DFT results

compound; case; functional; remark; adsorption energy, defined as E(adsorbate/surface) − E(surface) − E(free adsorbate) [eV]
AlMe2Cl adsorbed on α-cristobalite SiO2(101) with 4.9 Si-CH3 per nm²; coverage 0.61 × 10¹⁴ cm⁻², molecular state; RPBE-D3//r2SCAN+rVV10; "not checked against measurements; counts from the monomer, though the vapour can be largely dimers"; -0.26
SiH(NMe2)3 adsorbed on Si(100)-(2×1), with one H on each dimer atom; coverage 0.85 × 10¹⁴ cm⁻², molecular state; HSE06-D3//r2SCAN+rVV10; not checked against measurements; -0.69